diamond-cubic Ge (space group Fd-3m), C on Ge's site next to S on Ge's site, at the measured lattice, charge 0, C3v symmetry by r2SCAN => average C–Ge bond length (3 bonds of the defect C, 64-site supercell, single k-point) 1.947 Å, average S–Ge bond length (3 bonds of the defect S, 64-site supercell, single k-point) 2.405 Å, total spin moment m_spin 0 μB
titanium(III) nitride (space group Fm3̄m, cubic), ordered substitutional alloy with Si occupying 1/8 of the Ti sites, neutral Ti7SiN8 cell of symmetry Fm-3m, in tension along [100], other stresses relaxed by RPBE => true stress at 1% elongation 4.47 GPa, true stress at 2.5% elongation 10.3 GPa, true stress at 5% elongation 17.9 GPa, true stress at 7.5% elongation 23.2 GPa, true stress at 8.8% elongation 25.0 GPa, true stress at 10% elongation 26.0 GPa
hexagonal lanthanum sesquioxide, carbon dopant on an oxygen site, total magnetic moment 0 μB for q = +4 and 1 μB for q = +3, metastable configuration at q = +3 by r2SCAN (remark: it has rearranged away from the named sites; one charge is never the lowest (negative U); such values missed their lab check) => structural relaxation energy of the q = +4 state from the atomic positions of the q = +3 state 1.41 eV, Huang–Rhys factor on the q = +4 potential energy surface, starting from the q = +3 structure 43, effective phonon frequency ħΩ for charge state +4 in the +4/+3 configuration coordinate diagram 28 meV, structural relaxation energy of the q = +3 state from the atomic positions of the q = +4 state 1.11 eV, Huang–Rhys factor on the q = +3 potential energy surface, starting from the q = +4 structure 34, effective phonon frequency ħΩ for charge state +3 in the +4/+3 configuration coordinate diagram 28 meV
Cu (space group Fm-3m), randomly placed Nb atoms on Cu sites, 5.8 per 100 lattice sites by PBEsol => minimum Nb–Nb nearest-neighbor distance 2.54 Å, d_min(Nb–Cu) 2.54 Å, minimum Cu–Cu nearest-neighbor distance 2.44 Å
gaseous BMe2(Me-amd), name: (N,N'-dimethylacetamidinato)dimethylborane by ωB97M-V//ωB97X-D3(BJ) (remark: not checked against measurements; the ion is at best metastable) => first VDE of the corresponding monoanion 0.49 eV
4H-SiC (space group P63mc), As on Si's site next to S on C's site, in its lowest form at each charge by HSE06 (remark: the pair may not be bound; not checked against measurements) => lowest eigenvalue of the elastic dipole tensor in charge state +3, with the Fermi level at the VBM (positive for lattice expansion) 8.0 eV, intermediate principal component of the defect elastic dipole in charge state +3, Fermi energy at the valence-band maximum, positive for a defect that expands the host 21.3 eV, most positive principal value of the elastic dipole tensor for charge state +3, Fermi level pinned at the VBM (positive for an expansive defect) 21.7 eV
reaction Co(iPr-amd)2* → Co(CH3CH(CH2)NC(CH3)NCH(CH3)CH3)(iPr-amd)* + H* on Co/Si-terminated CoSi(100) precovered with 2.6 CH3 per nm², 1.56 nm² cell, iPr-amd: N,N'-diisopropylacetamidinate by RPBE//rev-vdW-DF2 (remark: may be bound too weakly, as this method favours another spin) => E_TS − E(gas-phase reactant) 2.44 eV
freestanding Hf₀.₅Zr₀.₅O₂ membrane with (101) faces and 6 cation layers, derived from the tetragonal P42/nmc polymorph, indexed on a 3.6 × 3.6 × 5.2 Å cell, Hf and Zr in alternate planes, with 2 H2O taken up on each face, doped with 2 N for O and 1 O vacancy per 45 Å² cell, dopants in the outermost cation layer at the face with the higher vacuum level before doping by r2SCAN+rVV10 (remark: not checked against measurements; sensitive to the arrangement of H; the k-mesh can miss a band edge) => IE on the side of the slab with the higher vacuum level before doping 5.47 eV, ionization energy of the face with the lower pre-doping vacuum level 5.81 eV, electron affinity at the face with the higher vacuum level before doping 1.76 eV, χ at the face whose vacuum level was lower before doping 2.10 eV, calculated electronic band gap (counting any surface states) 3.71 eV
Al(N(CH3)2)2(hfac) adsorbed on Al/Cu-terminated η2-CuAl(001) (axes b < c < a), hfac: hexafluoroacetylacetonate by detailed balance with unit sticking on r2SCAN+rVV10//rev-vdW-DF2 (remark: the same calculation in rev-vdW-DF2 missed its lab check on binding energies) => log10 of the desorption rate constant in s⁻¹ at 200 °C -22.1, log10 of the desorption rate constant in s⁻¹ at 300 °C -14.5, log10 of the desorption rate constant in s⁻¹ at 400 °C -9.2
low-cristobalite SiO₂ (101) facet terminated by single silanols at 4.9/nm², O atom (in HMnO; bonded to H and Mn; accepting an H bond from O) of the adsorbed product of the step O-Mn(EtCp)* + H2O → O-Mn(OH)* + EtCpH (earlier: Mn(EtCp)2 binds at O-H and loses EtCp as EtCpH), at a coverage of 0.61/nm² by r2SCAN on r2SCAN+rVV10 geometries (remark: the product may have lower forms) => Q_Bader of O (ground state) -1.30 e, Bader atomic charge q(O) in the core-hole final state, hole charge counted -0.77 e, change in adsorbate Bader electron population from the ground state to the core-hole state (overestimates electron transfer) 0.22
otherwise clean Si₀.₅Ge₀.₅(001)-2×1 with its in-plane lattice constant fixed to that of Si (strain −2.0%), reaction GaCH3* → Ga* + CH3* (decomposition of an adsorbed fragment; the group's CH3 moves to a surface Ge atom that is bonded to its site) bridging neighbouring atoms of two dimers in one row (Si and Si), in-plane supercell area 2.36 nm² by RPBE//r2SCAN+rVV10 (remark: not checked against measurements; one random arrangement of the alloy; the reference surface relaxed to a lower form) => net energy change on reaction, ΔE -0.43 eV
antiferrodistortive strontium titanium trioxide, vanadium dopant on a titanium site, charge -1, spin 1, about C1 symmetry, nucleus: V with 6 O at 1.96 to 2.03 Å, part of the defect and with the most spin by HSE06 (remark: some of the distortion may be the host's own) => ∫(ρ↑ − ρ↓) dV over the atom's Voronoi cell 1.745 electrons, site-projected net spin of s character (PAW sphere) 0.010 electrons, p-orbital spin population in the atom's PAW sphere 0.014 electrons, d contribution to the site's PAW-sphere spin magnetisation 1.723 electrons
the reaction N2H4* → 2 NH2* on Ir(211) precovered with 9.1 NH per nm², 1.09 nm² cell by RPBE//rev-vdW-DF2 (remark: the barrier may be too high, as the path starts above the reactants' lowest state; the saddle has no imaginary mode on a rigid slab; the layer rearranges into a higher form than its reference, and a lower one may exist; the barrier may be too low, as DFT didn't follow the whole path; any barrier to entering the layer is left out) => E_TS − E(gas-phase reactant) 0.94 eV
ordered Ga₀.₇₅Al₀.₂₅P (space group P4̄3m, cubic), titanium dopant on an aluminum site, ordered alloy by r2SCAN => QTAIM charge of the Ti atom with the defect in the +1 charge state 1.65 e, QTAIM charge of the Ti atom with the defect in the 0 charge state 1.53 e, QTAIM charge of the Ti atom with the defect in the -1 charge state 1.36 e
amorphous oxide with a metal composition of In:Ga:Zn = 1:1:2, H atom (of a hydroxyl; nearest O at 0.995 and 1.73 Å; its O has Zn at 2.09 Å (which has 4 O), In at 2.16 Å (6 O), In at 2.32 Å (5 O)) at interstitial H (charge +1; as a hydroxyl; nearest metals Zn at 2.5 Å, Zn at 2.5 Å, In at 2.7 Å, In at 2.7 Å and In at 2.7 Å) by HSE06 on r2SCAN geometries (remark: such values missed their lab check, which had only other elements; a learned potential made the glass; includes a lasting rearrangement of the glass) => ²H quadrupole coupling constant C_Q 0.204 MHz, asymmetry η_Q of the quadrupole coupling tensor 0.07
elementary step cyclo[CH(O)CHCH₂CH₂CHCH]* → cyclo[CH(O)CHCHCH₂CHCH]* + H* on the Rh(100) surface by rev-vdW-DF2 (remark: this method missed its lab check) => intrinsic activation energy of the surface step, from the adsorbed reactant 0.20 eV
hydroxylated anatase TiO₂(001) at a terminal OH coverage of 4.7 nm⁻², surface Ti atom (bonded to 6 O; 1.4 Å below the adsorbate-free surface's top heavy atom) beside the adsorbed product of the step O-Ti(OEt)3* + H2O → O-Ti(OH)(OEt)2* + EtOH (earlier: Ti(OEt)4 monomer binds at O-H and loses OEt as EtOH), at a coverage of 0.78/nm² by r2SCAN ΔSCF on r2SCAN+rVV10 geometries (remark: its lab check passed, but had no case like this; the real surface's full reconstruction is left out; its calibration, in a metal, may not carry over; the product may have lower forms; less sure for a transition metal in a compound) => Ti 2p3/2 core ionization energy (relative to the vacuum level of the surface with no adsorbate, calibrated using one experimental peak) 463.10 eV
w-aluminium nitride, pair made of a magnesium dopant on an aluminum site and a silicon dopant on an aluminum site, charge +1, spin 1/2, about C1 symmetry, nucleus: Al with 4 N at 1.89 to 1.90 Å, 2.87 Å from the atom with the most spin by r2SCAN on HSE06 geometries (remark: rough, as it's sensitive to the k-mesh; the isotropic part lacks core polarization) => isotropic ²⁷Al HFCC 6.62 MHz, ²⁷Al anisotropic hyperfine constant b (A∥ = a + 2b) 0.39 MHz
bare GaAs(110), band of the rock of CH3 bonded to Si (the highest in wavenumber of 3 such; 3 modes per cell) at the reacting site after the step SiMe3(NMe2) → SiMe3* + NMe2*, 1.4 nm² cell by r2SCAN+rVV10 (remark: not checked against measurements; the product may have lower forms) => per-cell infrared absorption intensity for light polarized normal to the surface 51 km/mol
tetragonal (P42/nmc) Hf0.5Zr0.5O2 with Ti on 12.5% of the cation sites, clamped to the polar phase's (111) plane at -2% biaxial strain, in its own lowest orientation, one quasi-random Hf14Zr14Ti4O64 cell by LDA (remark: not checked against measurements; the tetragonal cell is distorted, and is tetragonal only on average) => average high-frequency dielectric constant ε_∞ 5.55
single Ge adatom on diamond(111):H with every top C atom bearing one H by transition-state theory on rev-vdW-DF2 with r2SCAN+rVV10's prefactor (remark: the same calculation in r2SCAN+rVV10 missed its lab check on barriers; the search for paths was incomplete; only a scale, as the barrier is under 3 kT) => surface-diffusion hop rate per path, lowest-barrier direction, 25 °C 2.1e+11 s⁻¹, surface-diffusion hop rate per path, lowest-barrier direction, 100 °C 3e+11 s⁻¹, surface-diffusion hop rate per path, lowest-barrier direction, 250 °C 4.5e+11 s⁻¹, surface-diffusion hop rate per path, lowest-barrier direction, 400 °C 5.6e+11 s⁻¹
O_i near the Al₂O₃/In₀.₅Ga₀.₅As(001) interface with As termination, 0.2 Å into the In0.5Ga0.5As from interface 1, the upper As-terminated (001) face of In0.5Ga0.5As against Al2O3, bonded to 1 Al + 1 As at charge +2, bonded to 1 Al + 1 As at charge 0, Fermi level at the VBM of In0.5Ga0.5As, against O2 molecules by HSE06 (remark: one site in one model; not checked against measurements) => defect formation energy in charge state +2 -2.35 eV
exchange reaction BBr₃(g) + SiH₂I₂(g) → BBr₂I(g) + SiH₂BrI(g) by PBE0-D3(BJ)//ωB97X-D3(BJ) (remark: not checked against measurements) => Δ_rH(298 K) 7.1 kJ/mol
rutile-structured TiO₂ with Lu-for-Ti and F-for-O substitutions (1 and 1, respectively, per 16-f.u. supercell), lowest-energy config. found, stress = 0, SG Cm, ideal rutile axes, a ≤ b by PBEsol (remark: not checked against measurements; the rutile cell can't hold a distortion that may lower it; undoped rutile TiO2 comes out much too soft; includes local shifts around the defects) => mean polar displacement Δ_Ti along a 0.017 Å, average polar shift of Ti in the b direction 0.017 Å, average Ti polar off-centering along c 0.007 Å
bulk GaAs (F-43m) in which 1.56% of the arsenic sites are occupied by tin (impurity density 3.4×10²⁰ cm⁻³), periodic charge-neutral doping, pristine r2SCAN lattice constants, SOC not included by r2SCAN (remark: not checked against measurements; its carriers are neither clearly free nor bound) => unfolded valence-band group velocity relative to the undoped host at the one-hole-per-dopant Fermi level 0.88, Bloch character retained by the unfolded valence band at the energy to which one hole per dopant would empty it 62 %, Sn orbital weight in the valence band at E_F for one hole per dopant 13 %, percentage of valence-band character on the replaced atom in the pristine host at the Fermi energy set by one hole per dopant 1.1 %
Ge adatom on Mo(211) by transition-state theory on r2SCAN+rVV10 (remark: this method missed its lab check on barriers; the slab's magnetism may be an artefact) => surface-diffusion hop rate per path, lowest-barrier direction, 25 °C 6800 s⁻¹, surface-diffusion hop rate per path, lowest-barrier direction, 100 °C 360000 s⁻¹, surface-diffusion hop rate per path, lowest-barrier direction, 250 °C 3.4e+07 s⁻¹, surface-diffusion hop rate per path, lowest-barrier direction, 400 °C 4.1e+08 s⁻¹
NiCl₂ (101̄4) with one NiCl₂ unit added, reaction NiBr2* → NiBr2(g) at the added Ni atom (originally bonded to 4 Cl), 1.44 nm² slab cell by HSE06-D3(BJ)//r2SCAN+rVV10 (remark: not checked against measurements) => energy required for desorption of the etch product 1.50 eV
initially adsorbate-free CoSi₂(111) with an outermost Si-Co-Si trilayer, bearing 0.9 adsorbed O atoms per nm², 1.10 nm² slab cell by r2SCAN+rVV10 => q_Co from Bader analysis before modification, averaged over surface Co that will bond to 1 added O -1.02 e, mean atoms-in-molecules (AIM) Bader charge after the modification for surface Co having 1 added O in its coordination shell -0.45 e, average backbond length to Si before the modification for surface Co bound to 1 of the added O (intact backbonds only) 2.287 Å, mean Co–Si back-bond length after modification, intact back bonds of surface Co bonded to 1 added O 2.358 Å
β-Si₃N₄(0001) with surface densities of 6.0 nm⁻² for NH₂ and 6.0 nm⁻² for NH, band of the antisymmetric N-H stretch of NH2 bonded to Hf and N (one mode per cell) at the reacting site after the step N-HfCl3* + N2H4 → N-HfCl2(NHNH2)* + HCl (earlier: HfCl4 binds at N-H and loses Cl as HCl), 1.5 nm² per periodic cell by rev-vdW-DF2 (remark: not checked against measurements; the product may have lower forms) => per-cell infrared absorption intensity for light polarized normal to the surface 6.4 km/mol
amorphous oxide with a metal composition of In:Ga:Zn = 3:2:1, In atom (with a share of the trapped electrons; neighbours O at 2.10, 2.28 and 2.33 Å; H at 1.86 Å; nearest metal Ga at 2.60 Å; 1.84 Å from the defect) at an O vacancy with one H 2.3 Å away (charge -1; as H on metal; the missing O was bonded to 2 In and 2 Ga; the metals nearest to the vacant site are In at 1.8 Å, Ga at 2.2 Å, In at 2.4 Å, Ga at 2.4 Å and In at 2.8 Å) by r2SCAN ΔSCF (remark: not checked against measurements; a learned potential made the glass; metals trap two of the electrons, and in HSE06 such forms are almost never as stable as charge +1; without the cell's charged background, about 0.2 eV higher per unit of positive charge) => In 3d BE shift vs. mean In BE of the defect-free film -0.33 eV
P vacancy near the Al₂O₃/InP(001) (In-terminated) interface, depth 2.0 Å into InP from interface 1 (top cation-terminated InP(001)/Al₂O₃ interface), bonded to 4 In by HSE06 (remark: one site in one model; includes a wider rearrangement of the stack; a charge may be bound only by the small cell; this method missed its lab check) => Fermi level position above the InP VBM where the stable charge state changes between +1 and 0 1.20 eV, CTL (+1/0) depth below the InP CBM 0.12 eV, +1/0 CTL referenced to the VBM of amorphous Al₂O₃ 2.93 eV, depth of the (+1/0) defect level below the conduction band edge of amorphous Al₂O₃ 2.50 eV
zircon (ZrSiO₄), pair made of a nitrogen dopant on an oxygen site and a nitrogen dopant on an oxygen site, charge +1, spin 1/2, about C1 symmetry, nucleus: Zr with 6 O at 2.06 to 2.42 Å and 2 N at 2.16 to 2.25 Å, 2.16 Å from the atom with the most spin by PBEsol on HSE06 geometries (remark: a lower, rearranged state exists; the isotropic part lacks core polarization) => Zr-91 spin-dipolar hyperfine constant A_dip (A∥ = A_iso + 2A_dip) -2.97 MHz